Calculated properties

hexagonal GaNi2Co2Sb in P-6m2, no. 187
functional: PBEsol
formation energy: -0.12 eV per atom